First-principles data

NiAs-type CuSn (strained +3% in shear between [0001] and [11-20]) was studied in DFT-r2SCAN, where its density of states N(E) averaged over approximately E_F ± 0.2 eV equals 0.318 states/eV per atom, its avg. Fermi velocity v_F equals 11.75 10⁵ m/s, its E_strain equals 2.697 meV atom⁻¹ and its shearing stress (τ) equals 1.611 GPa.
YSc2AlN4 (space group R-3m) (+1.6% biaxial strain in the (10-10) plane, other dimensions held) was studied in DFT-HSE06, where its minimum optical phonon frequency ω_min at the Γ point (imaginary modes negative) equals 122.1 1/cm.
CsZnSb (space group P63/mmc) was studied in DFT-HSE06 (remark: doubtful), where its electron band mass equals 0.36 m_0.
Within DFT-r2SCAN, ordered Cd0.5Hg0.5S (space group I-42d, no. 122) (biaxial ε_∥ = +1%, (100) plane) is found to have an average volume per atom of 25.8 Å³ per atom.
Within HISS, Cd2BiSbO6 (space group R-3) (remark: without LO-TO splitting) is found to have a top zone-centre optical mode of 731 1/cm.
Within PET-MAD-S 1.6 (machine-learned potential), Nb3Ta3As3Sb2P (space group C2, no. 5) (remark: without LO-TO splitting) is found to have a top zone-centre optical mode of 345 1/cm.
Ge4SSeTe2 (space group R3m) was studied in DFT-r2SCAN, where its electron band mass equals 0.25 m_0.
Within PET-OMat-S (machine-learned potential), L12 Pd3V (+1.5% axial strain in the [111] direction) (remark: not the ground state) is found to have a minimum optical phonon frequency ω_min at the Γ point (imaginary modes negative) of 125.7 1/cm.